First-principles data

With DFT-r2SCAN, we obtain for tetragonal TaAl3 (tantalum trialuminide) (space group I4/mmm) (D0₂₂ lattice at a fixed pressure of 8 GPa, sheared on the (001) plane along [010], other stress components relaxed, stress and strain referenced to the compressed state) a distance between the Ta-Al neighbours that the load stretches most (at 0% shear strain) of 2.812 Å, a distance between the Ta-Al neighbours that the load stretches most (at 1.4% shear strain) of 2.834 Å, a distance between the Ta-Al neighbours that the load stretches most (at 3.5% shear strain) of 2.868 Å, a distance between the Ta-Al neighbours that the load stretches most (at 7% shear strain) of 2.930 Å, a distance between the Ta-Al neighbours that the load stretches most (at 10.5% shear strain) of 2.999 Å and a distance between the Ta-Al neighbours that the load stretches most (at 14% shear strain) of 3.075 Å.